Computed values

* Mn substituting for Co at the symmetric Σ3 [1-10] tilt grain boundary with (112) boundary plane in fluorite CoSi2, Γ = 1/1.04 atoms/nm²: RPBE (remark: not checked against measurements) energy change on moving the solute from a substitutional site in bulk CoSi2 to the most stable segregation site -0.61 eV
* substitutional Cu at a Si site of the coincidence interface joining Si-terminated CoSi2(111) to body-centred cubic Ta(110), solute coverage 1 atom per 1.22 nm², 5:8 coincidence cell, 24.7° rotation, Ta strained 0.5% and -1.5%: RPBE (remark: not checked against measurements; an idealized interface, with no sites tried inside the Ta) energy change on moving the solute from a substitutional site in bulk CoSi2 to the most stable segregation site -0.70 eV